We ran PBE on the (100) InSc5N6 surface (C2/m) (film thickness 14.4 Å) and found that its surface energy is 2.59 J/m2.
When the (111) L12 PtCo3 surface (film thickness 6.2 Å) is calculated with MEAM (force field), the surface energy is 2.00 J/m2.
We ran r²SCAN+rVV10 on the (100) surface of YPd2Sb2 (P4/nmm) (4.5 Å film) (remark: doubtful: it includes the strain energy of another functional's geometry) and found that its surface energy is 0.81 J/m2.
When the (11-20) surface of K4PtNi (R-3m) (8.0 Å film) is calculated with PET-OMat-S (machine-learned potential), the surface energy is 0.21 J/m2.